pristine Cu(111), C atom (in C3H11AlN; bonded to 3 H and N; one of 3 alike) of reacted AlH3(NMe3) (split into C3H11AlN (on Cu) and H (on Cu)), adsorbed at an areal density of 1.14/nm²
functional: r2SCAN+rVV10
remark: other products may be lower
bond length d(C-H): 1.09 angstrom
bond length d(C-N): 1.48 angstrom
Δz above the uppermost heavy atom of the adsorbate-free surface: 3.9 angstrom

dried amorphous SiO2, with strained, exposed Si and 1.4 free OH per nm², C atom (bonded to H and 2 N; C-N 1.31 to 1.37 Å) of intact adsorbed 1,2,4-triazole, coverage 0.69 per nm²
functional: r2SCAN+rVV10
remark: one small patch, and a learned potential made the glass; the surface is metastable, as it has a lower form
bond length d(C-H): 1.08 angstrom
Δz above the uppermost heavy atom of the adsorbate-free surface: 0.8 angstrom

pristine surface of amorphous InGaZnO4, C atom (bonded to 3 H and Si; C-Si 1.86 Å; one of 5 alike) of intact adsorbed SiMe3(NHSiMe3), adsorbed at an areal density of 0.86/nm²
functional: r2SCAN+rVV10
remark: one small patch, and a learned potential made the glass; a bond of the surface opens
bond length d(C-H): 1.09 angstrom
Δz above the uppermost heavy atom of the adsorbate-free surface: 0.8 angstrom

fluorinated wurtzite ZnO(10-10), with 11.9 F per nm², C atom (in CHO2; bonded to H and 2 O) of reacted HCOOH (split into CHO2 (on Zn) and H (on O)), adsorbed at an areal density of 0.75/nm²
functional: r2SCAN+rVV10
remark: the surface is metastable, as it has a lower form; other products may be lower
bond length d(C-H): 1.10 angstrom
minimum C–O bond length: 1.23 angstrom
longest C-O bond distance: 1.29 angstrom
Δz above the uppermost heavy atom of the adsorbate-free surface: 0.2 angstrom

silicon (100) surface in the 2×1 reconstruction with one hydrogen atom bonded to each dimer atom, C atom (in C5H3F6O2; bonded to H, O and 2 C) of reacted hexafluoroacetylacetone (enol) (turned into C5H3F6O2 (with H from the slab, on Si)), adsorbed at an areal density of 0.85/nm²
functional: r2SCAN+rVV10
remark: other products may be lower
bond length d(C-H): 1.10 angstrom
bond length d(C-O): 1.42 angstrom
length of the shortest carbon–carbon bond: 1.49 angstrom
upper end of the C–C bond-length range: 1.53 angstrom
Δz above the uppermost heavy atom of the adsorbate-free surface: 2.1 angstrom

pristine Rh(111), C atom (bonded to 2 H, C and S) of intact adsorbed BuSH, adsorbed at an areal density of 1.01/nm²
functional: r2SCAN+rVV10
remark: at best metastable, as a reacted form is lower
bond length d(C-H): 1.09 angstrom
C-C bond distance: 1.51 angstrom
bond length d(C-S): 1.86 angstrom
Δz above the uppermost heavy atom of the adsorbate-free surface: 3.4 angstrom

Mo(110)-(2×1) with 0.5 ML of O in threefold hollow sites, C atom (in C4H10AlO; bonded to 3 H and C; one of 2 alike) of reacted AlMe2(OiPr) (split into C4H10AlO (on Mo and O) and CH3 (on Mo)), adsorbed at an areal density of 0.89/nm²
functional: r2SCAN+rVV10
remark: other products may be lower
bond length d(C-H): 1.09 angstrom
C-C bond distance: 1.51 angstrom
Δz above the uppermost heavy atom of the adsorbate-free surface: 2.9 angstrom

bare NiSi(010), in the setting Pnma, whose b is the shortest axis, C atom (in CH3; bonded to 3 H, and to Si of the surface) of reacted Pt(MeCp)Me3 (split into C8H13Pt (on Si) and CH3 (on Si)), coverage 0.89 per nm²
functional: r2SCAN+rVV10
remark: the thin slab distorts; the surface is metastable, as it has a lower form; other products may be lower
bond length d(C-H): 1.09 angstrom
distance from adsorbate C to the bonded surface Si atom: 1.90 angstrom
Δz above the uppermost heavy atom of the adsorbate-free surface: 1.9 angstrom

pristine Ru(0001), C atom (in C4H4S; bonded to H and 2 C, and to Ru of the surface; one of 2 alike) of reacted thiophene (rearranged), adsorbed at an areal density of 0.99/nm²
functional: r2SCAN+rVV10
remark: other products may be lower
bond length d(C-H): 1.09 angstrom
length of the shortest carbon–carbon bond: 1.43 angstrom
upper end of the C–C bond-length range: 1.45 angstrom
distance from adsorbate C to the bonded surface Ru atom: 2.18 angstrom
Δz above the uppermost heavy atom of the adsorbate-free surface: 2.1 angstrom

alpha-aluminium oxide (No. 167), H_i–C_Al, defect charge 0, C3 point symmetry
functional: HSE06 at r2SCAN's lattice
carbon–hydrogen bond distance in the defect center: 1.043 angstrom

bare C54-TiSi2(001), C atom (bonded to H and 2 C; one of 5 alike) of intact adsorbed aniline, coverage 0.64 per nm²
functional: r2SCAN+rVV10
remark: the thin slab distorts; the surface is metastable, as it has a lower form; a bond of the surface opens
bond length d(C-H): 1.08 angstrom
length of the shortest carbon–carbon bond: 1.39 angstrom
upper end of the C–C bond-length range: 1.40 angstrom
Δz above the uppermost heavy atom of the adsorbate-free surface: 2.5 angstrom

pristine Al(111), C atom (bonded to H, N and C; one of 2 alike) of intact adsorbed pyridine, adsorbed at an areal density of 0.91/nm²
functional: r2SCAN+rVV10
bond length d(C-H): 1.09 angstrom
bond length d(C-N): 1.35 angstrom
C-C bond distance: 1.38 angstrom
Δz above the uppermost heavy atom of the adsorbate-free surface: 3.2 angstrom

gaseous butanal, C atom (bonded to 2 H and 2 C; C-C 1.50 to 1.52 Å), gas phase, single molecule
functional: r2SCAN+rVV10
bond length d(C-H): 1.10 angstrom

gaseous benzotriazole, C atom (bonded to H and 2 C; C-C 1.38 to 1.41 Å; the lower in binding energy of 2 such), gas phase, single molecule
functional: r2SCAN+rVV10
bond length d(C-H): 1.08 angstrom

gaseous 4-methylamino-3-penten-2-one (Hacnac), C atom (bonded to 3 H and N), gas phase, single molecule
functional: r2SCAN+rVV10
bond length d(C-H): 1.09 angstrom
bond length d(C-N): 1.44 angstrom

bare TiN(100), C atom (bonded to H and 2 C; one of 4 alike) of intact adsorbed benzotriazole, coverage 0.86 per nm²
functional: r2SCAN+rVV10
bond length d(C-H): 1.08 angstrom
C-C bond distance: 1.39 angstrom
Δz above the uppermost heavy atom of the adsorbate-free surface: 3.9 angstrom

bare RuAl(110), C atom (bonded to H and 2 C, and to Ru of the surface) of intact adsorbed hexafluoroacetylacetone (enol), coverage 1.00 per nm²
functional: r2SCAN+rVV10
bond length d(C-H): 1.09 angstrom
length of the shortest carbon–carbon bond: 1.44 angstrom
upper end of the C–C bond-length range: 1.47 angstrom
distance from adsorbate C to the bonded surface Ru atom: 2.18 angstrom
Δz above the uppermost heavy atom of the adsorbate-free surface: 2.1 angstrom

monoclinic hafnium dioxide, H_i–C_O, charge state +3, 3-fold coordinated O site, C1 symmetry
functional: PBEsol at r2SCAN's lattice
carbon–hydrogen bond distance in the defect center: 1.097 angstrom

pristine Pt(111), C atom (in C10H9Ru; bonded to H, 2 C and Ru; one of 9 alike) of the adsorbed product of the step RuCp2 → C10H9Ru* + H* (RuCp2 dissociates at a C-H bond of a ring), adsorbed at an areal density of 0.94/nm²
functional: r2SCAN+rVV10
remark: the program warned about the relaxation's electronic state; the product may have lower forms
bond length d(C-H): 1.08 angstrom
length of the shortest carbon–carbon bond: 1.41 angstrom
upper end of the C–C bond-length range: 1.43 angstrom
bond length d(C-Ru): 2.21 angstrom
Δz above the uppermost heavy atom of the adsorbate-free surface: 4.2 angstrom

hydroxylated anatase TiO2(001) surface (4.7 terminal OH/nm²), C atom (in C6H15O3Ti; bonded to H, O and 2 C; one of 2 alike) of the adsorbed product of the step O-Ti(OiPr)3* + H2O → O-Ti(OH)(OiPr)2* + iPrOH (earlier: Ti(OiPr)4 binds at O-H and loses OiPr as iPrOH), adsorbed at an areal density of 0.78/nm²
functional: r2SCAN+rVV10
remark: the real surface's full reconstruction is left out; the product may have lower forms
bond length d(C-H): 1.09 angstrom
bond length d(C-O): 1.46 angstrom
length of the shortest carbon–carbon bond: 1.51 angstrom
upper end of the C–C bond-length range: 1.52 angstrom
Δz above the uppermost heavy atom of the adsorbate-free surface: 1.5 angstrom

gaseous tetrahydrofuran (THF), C atom (bonded to 2 H and 2 C; one of 2 alike), gas phase, single molecule
functional: r2SCAN+rVV10
bond length d(C-H): 1.09 angstrom
length of the shortest carbon–carbon bond: 1.52 angstrom
upper end of the C–C bond-length range: 1.53 angstrom

β-Si3N4 (0001) with surface densities of 6.0 nm⁻² for NH2 and 6.0 nm⁻² for NH, C atom (in C4H12NSi; bonded to 3 H and C; one of 3 alike) of the adsorbed product of the step N-H* + SiH2(NHtBu)2 → N-SiH2(NHtBu)* + tBuNH2, adsorbed at an areal density of 0.67/nm²
functional: r2SCAN+rVV10
remark: the product may have lower forms
bond length d(C-H): 1.09 angstrom
C-C bond distance: 1.53 angstrom
Δz above the uppermost heavy atom of the adsorbate-free surface: 4.2 angstrom

O-covered Ir(111) (0.25 ML, fcc sites, 2×2), C atom (bonded to 3 H and N; one of 8 alike) of intact adsorbed Sn(NMe2)4, adsorbed at an areal density of 0.98/nm²
functional: r2SCAN+rVV10
remark: partly dissociated, with a bond stretched by over 18%
bond length d(C-H): 1.09 angstrom
bond length d(C-N): 1.47 angstrom
Δz above the uppermost heavy atom of the adsorbate-free surface: 1.7 angstrom

dimerized (100) surface of Si0.5Ge0.5 with (2×1) periodicity and one hydrogen atom adsorbed on each dimer atom, C atom (bonded to H, C and N; one of 2 alike) of intact adsorbed 1,3-dimethylimidazol-2-ylidene, adsorbed at an areal density of 0.82/nm²
functional: r2SCAN+rVV10
remark: one random arrangement of the alloy; at best metastable, as a reacted form is lower; a bond of the surface opens
bond length d(C-H): 1.08 angstrom
C-C bond distance: 1.36 angstrom
bond length d(C-N): 1.37 angstrom
Δz above the uppermost heavy atom of the adsorbate-free surface: 4.0 angstrom